First-principles data

DFT (r2SCAN) gives KAgCO3 (silver potassium carbonate) (space group Ibca, no. 73) (temperature: 300 K) a heat-capacity-weighted anharmonic linewidth (% of frequency) of 3.3.